Within rev-vdW-DF2, the reaction WH(Cp)* → W(Cp)* + H* on W(110) is found to have a W–H distance in the transition state, breaking bond of 2.62 Å, a ν‡ (magnitude of the imaginary frequency, fixed slab) of 300 1/cm, a q_Bader(ads) at the TS of -0.29 e and a zero-point vibrational energy correction to the forward reaction barrier of -0.05 eV.